DFT results

Task: estimate the r2SCAN+rVV10 result for R32 Ni3S2(10-11) on P-3m1 MgAl2C2(0001) (remark: this method failed a lab check: work of separation).
Answer: work of separation 1.25 J/m²

Q: What does r2SCAN+rVV10 give for P-3m1 La2O2Se(0001) on R-3c Al2O3(0001)?
A: The work of separation is 1.78 J/m², the shortest distance across is 1.79 Å and the interface dipole is -0.868 eV.

Task: estimate the r2SCAN+rVV10 result for V₃B₂(100) [P4/mbm] with a TmTl(100) [Pm3̄m] overlayer.
Answer: work of separation 3.87 J/m², shortest distance across 2.50 Å and contact potential -0.135 eV

Q: What does r2SCAN+rVV10 give for Im-3m Na(110) on C2/m Nb6C5(110), fit 4?
A: The work of separation is 1.46 J/m², the shortest distance across is 2.43 Å and the contact potential is -0.404 eV.

Q: What does r2SCAN+rVV10 give for LuNiSb(110) [F4̄3m] with a ZrRu(110) [Pm3̄m] overlayer (remark: this method failed a lab check: work of separation)?
A: The work of separation is 3.37 J/m².

Q: What does r2SCAN+rVV10 give for Imm2 Cu2SnTe3(010) on P63/mmc C(0001), fit 2?
A: The work of separation is 0.230 J/m², the shortest distance across is 3.56 Å and the contact potential is 0.174 eV.

Q: What does r2SCAN+rVV10 give for ZrO₂(100) [P4₂/nmc] with an InP(110) [F4̄3m] overlayer?
A: The work of separation is 0.631 J/m², the shortest distance across is 2.10 Å and the interface dipole is 1.56 eV.

Task: estimate the r2SCAN+rVV10 result for TiO₂(100) [P4₂/mnm] with a La₂O₂S(011̄1) [P3̄m1] overlayer.
Answer: work of separation 0.750 J/m², shortest distance across 1.71 Å and interface dipole -1.10 eV